compound, functional, remark, nearest Cu neighbor distance in the transition-state geometry of the most favorable hop [Å], height above the topmost atom of the clean surface at the saddle point of the lowest-barrier hop [Å], "q_Bader(TS), lowest-barrier hop [e]", "abs(ms) of the adatom from Hirshfeld partitioning, saddle point of the lowest-barrier hop [μ_B]"
single Cu adatom on the Cu(100) surface, r2SCAN+rVV10, -, 2.28, 1.82, 0.01, 0.00
"Co adatom on Cu(2 ML)/Co(0001), pseudomorphic", RPBE, the added element's arrangement is assumed, 2.37, 1.86, 0.18, 2.07